With HSE06 (partly with r²SCAN force constants) + T-matrix and Boltzmann transport, we obtain for an In-on-Ga substitution in hexagonal GaN (neutral defect, directionally averaged) (remark: the same calculation in r2SCAN missed its lab check) a lattice thermal conductivity at 300 K (1e17 defects/cm³) of 238 W/(m K), a lattice thermal conductivity at 300 K (1e18 defects/cm³) of 236 W/(m K), a lattice thermal conductivity at 300 K (1e19 defects/cm³) of 219 W/(m K), a lattice thermal conductivity at 300 K (1e20 defects/cm³) of 151 W/(m K) and a lattice thermal conductivity at 300 K (1e21 defects/cm³) of 66.3 W/(m K).
With CCSD(T)//ωB97X-D3(BJ), we obtain for the dissociation of NbOCl into NbCl and O in the gas phase (remark: not checked against measurements; some of this molecule's thresholds have a large triples correction) a bond dissociation energy at 0 K of 7.67 eV.
Calculations on the Σ3 [11̄0] (778̄)/(1̄1̄4) asymmetrical tilt grain boundary in bcc molybdenum with r²SCAN yield a shortest Mo-Mo distance of 2.49 Å.
Calculations on an S atom (bonded to H and C, and to Cu of the surface) of intact adsorbed PhSH on bare Cu(111) (coverage 1.14 per nm²) with r²SCAN+rVV10 yield a bond length S-H of 1.35 Å, a bond length S-C of 1.78 Å, a bond length S-Cu (to the surface) of 2.37 Å and a height above the adsorbate-free surface's top heavy atom of 2.5 Å.
Calculations on PH₃ on bare C-type (bixbyite) Y₂O₃(111) (molecular adsorbate, areal density 0.52 nm⁻²) with rev-vdW-DF2//r²SCAN+rVV10 (remark: not checked against measurements) yield an adsorption energy (negative if bound) of -0.57 eV.
Calculations on β1-NiZn (P4/mmm) with RPBE + Boltzmann transport with electron-phonon scattering (remark: the same calculation in r2SCAN missed its lab check) yield a phonon-limited resistivity at 295 K (along a) of 5.72 μΩ cm, a phonon-limited resistivity at 295 K (along c) of 2.77 μΩ cm, a phonon-limited resistivity at 295 K (from the conductivity's mean over directions) of 4.22 μΩ cm and an electron mean free path at 295 K, as ρλ over the phonon-limited resistivity of 24.2 nm.
With LAK on r²SCAN geometries, we obtain for an O atom (bonded to 1 In and 2 Zn; 3.42 Å from the defect) at interstitial H (charge +1; as a hydroxyl; nearest metals Zn at 2.4 Å, In at 2.5 Å, Zn at 2.6 Å, Ga at 3.3 Å and Ga at 3.7 Å) in low-density amorphous InGaZnO₄ (4.75 g/cm³) (remark: such values missed their lab check; a learned potential made the glass) a quadrupole coupling C_Q of ¹⁷O of 5.14 MHz.
Calculations on the reaction Cl* + H* → HCl(g) (recombinative desorption; both atoms leave one Ge atom) with both atoms from the first of two neighbouring top atoms that aren't dimerised (GeH-Cl and GeH-H) on Ge(001)-2×1, otherwise covered with H, at +1.5% in-plane strain (cell cross-section 2.64 nm² parallel to the surface) with RPBE//r²SCAN+rVV10 (remark: not checked against measurements) yield a reaction energy (to the separated products) of 0.89 eV, a reaction energy (to the adsorbed products, before desorption) of 0.93 eV and a desorption energy of the gaseous product of -0.04 eV.
Calculations on the reaction Mo(CH3C(CH2)(CH3)N)((CH3)3CN)* → Mo((CH3)3CN)* + CH3C(CH2)(CH3)N* on Si-terminated tetragonal MoSi2(112) with harmonic transition-state theory on optB88-vdW//rev-vdW-DF2 (remark: the same calculation in rev-vdW-DF2 missed its lab check on barriers; a much lower path may exist; no saddle, and the path may rise further) yield a log10 of the forward rate constant in s⁻¹ (200 °C) of 0.8, a log10 of the forward rate constant in s⁻¹ (300 °C) of 2.8 and a log10 of the forward rate constant in s⁻¹ (400 °C) of 4.3.
With HISS, we obtain for a Be-on-In substitution in bixbyite In₂O₃ (Ia3̄) (In site with O coordination number 6 and average bond distance 2.19 Å, supercell moment 1 μB for charge 0, 0 μB for charge -1) (remark: the same atoms are lower as another defect; the host also self-traps holes; from an extrapolated curve; such barriers missed their lab check, and real ones can be far lower) a classical capture barrier from the configuration-coordinate curves (hole capture at charge -1) of 0.05 eV.
Calculations on a single W adatom on bare NiSi(010), in the setting Pnma, whose b is the shortest axis with r²SCAN+rVV10 (remark: the thin slab distorts; the surface is metastable, as it has a lower form) yield a distance to the nearest Si atom (at its lowest site) of 2.35 Å, a height above the clean surface's outermost atom (at its lowest site) of 0.59 Å, a Bader charge (at its lowest site) of 0.07 e and a magnitude of its Hirshfeld spin moment (at its lowest site) of 0.00 μB.
Calculations on the reaction Ta(HN(CH3)2)(N(CH3)2)3(NH2)* → Ta(N(CH3)2)3(NH2)* + HN(CH3)2* on N-terminated ε-TaN(10-11) with harmonic transition-state theory on rev-vdW-DF2 (remark: this method missed its lab check on barriers; only an estimate, as no saddle converged; a reactant or product has no intact minimum) yield a log10 of the backward rate constant in s⁻¹ (300 °C, per site at unit coverages) of -11.0.
With rev-vdW-DF2//r²SCAN+rVV10, we obtain for 1,2,4-triazole adsorbed on dried amorphous SiO2, with strained, exposed Si and 1.4 free OH per nm² (molecular adsorbate, areal density 0.69 nm⁻²) (remark: the same calculation in r2SCAN+rVV10 missed its lab check; one small patch, and a learned potential made the glass; the surface is metastable, as it has a lower form) an adsorption energy (negative if bound) of -1.64 eV.
With ωB97M-V//PBE0-D3(BJ), we obtain for the gas-phase reaction ZnCl(NHEt) → ZnHCl + HN=CHMe (remark: not checked against measurements) a reaction enthalpy at 298 K of 85.8 kJ/mol, a Gibbs energy of reaction at 298 K and 1 bar of 44 kJ/mol, a Gibbs energy of reaction at 500 K and 1 bar of 14 kJ/mol and a Gibbs energy of reaction at 700 K and 1 bar of -16 kJ/mol.
With DD-PBE0 on r²SCAN+rVV10 cells, we obtain for amorphous Hf2Si2O5N2 (remark: a learned potential made the glass) a calculated gap with tail states of 5.30 eV.
Calculations on the band of the rock of CH3 bonded to N (mixed with the rock of CH3 bonded to C; the lower in wavenumber of 2 such; 2 modes per cell) at the reacting site after the step Si-H* + Hf(NEtMe)4 → Si-NEtMe* + HfH(NEtMe)3 on Si(100)-(2×1), with one H on each dimer atom (1.2 nm² cell) with r²SCAN+rVV10 (remark: the product may have lower forms) yield a share of the named motion in the band of 50 %.
Calculations on an isolated pair of neutral Co and La atoms (lowest electronic state found, classical scattering by the repulsive part of the potential, by centre-of-mass energy) with scalar-relativistic ωB97M-V (remark: not checked against measurements) yield a momentum-transfer cross section (at 100 eV) of 3.97 Å², a momentum-transfer cross section (at 300 eV) of 2.65 Å², a momentum-transfer cross section (at 1000 eV) of 1.53 Å² and a momentum-transfer cross section (at 3000 eV) of 0.817 Å².
Calculations on Al vacancy in Al3V (I4/mmm) (the 4d Al site, D022 structure) with RPBE + dilute-defect thermodynamics (remark: not checked against measurements) yield an effective formation energy at low temperature (stoichiometric crystal) of 1.76 eV.
With HSE06-D3//r²SCAN+rVV10, we obtain for SiMe3Cl adsorbed on fluorinated monoclinic ZrO2(-111), with 18.0 F per nm² (coverage 0.75 per nm², intact) (remark: not checked against measurements; the surface is metastable, as it has a lower form; a bond of the surface opens) an adsorption energy (negative if bound) of -0.81 eV.
With PBE0-D3(BJ)/SMD//B3LYP-D4 with no outer waters, we obtain for the aqueous equilibrium [In(H2O)6]³⁺ + C7H4O3²⁻ ⇌ [In(C7H5O3)(OH)(H2O)4]⁺ + H2O (ligand, in any protonation state: salicylate) (remark: the same calculation in ωB97M-V/SMD missed its lab check; the method's mean absolute error on like measurements is 8.8 log units) a log10 of the binding constant at 25 °C of 30.9.
With ωB97X-D3(BJ), we obtain for gaseous InMe2(OAc)⁻ (doublet, rearranged, anion of: (acetato)dimethylindium) a Hirshfeld charge on the In atom of 0.23 e and a Hirshfeld spin population on the In atom of 0.73.
With HSE06 on r²SCAN geometries, we obtain for a Ga atom (neighbours O at 1.81, 1.86 and 1.87 Å; H at 1.62 Å; nearest metal Ga at 2.95 Å; 1.62 Å from the defect) at an O vacancy holding two H (charge +1; as two H on metals; the missing O was bonded to 3 Ga and 1 Zn; nearest metals Ga at 1.8 Å, Ga at 2.0 Å, Ga at 2.4 Å, Zn at 2.5 Å and Ga at 3.5 Å) in amorphous 1:4:1 indium-gallium-zinc oxide (remark: a learned potential made the glass; the structure isn't a minimum in HSE06; this form is never the stable one in HSE06) a net s spin on the atom (in its PAW sphere) of 0.001 electrons, a net p spin on the atom (in its PAW sphere) of 0.003 electrons and a net d spin on the atom (in its PAW sphere) of 0.001 electrons.
With LAK on r²SCAN geometries, we obtain for an In atom (bonded to 5 O; 3.20 Å from the defect) at interstitial H (charge +1; as a hydroxyl; nearest metals In at 2.6 Å, In at 2.6 Å, In at 2.7 Å, In at 3.2 Å and In at 3.5 Å) in amorphous 4:1:1 indium-gallium-zinc oxide (remark: such values missed their lab check, which had only other elements; a learned potential made the glass; the structure isn't a minimum in HSE06) a quadrupole coupling C_Q of ¹¹⁵In of 270 MHz.
With rev-vdW-DF2, we obtain for Ru(CH2CHCH2)2 adsorbed on Ru(0001) a net Bader charge on the adsorbate of -0.56 e, a work function change on adsorption (one adsorbate per 1.02 nm²) of -1.18 eV and a highest harmonic wavenumber of the adsorbate of 3062 cm-1.